r²SCAN+rVV10 gives Cu(110) + 11.2 I/nm² (adsorbed on the bare surface) (0.72 nm² cell) (remark: a rebuilt layer, which a real surface needn't reach; from a provisional projection) a pre-modification mean ICOHP of intact back bonds to Cu for lifted surface Cu coordinated by 3 added I of -1.03 eV and a mean ICOHP of the surviving back bonds to copper after modification, for a lifted surface copper atom bonded to 3 of the added iodine atoms of -0.79 eV.